First-principles data

Na4Mg2SeS3 in Fmm2 was studied in PBEsol+D3(BJ), where its formation energy per atom equals -1.21 eV/atom.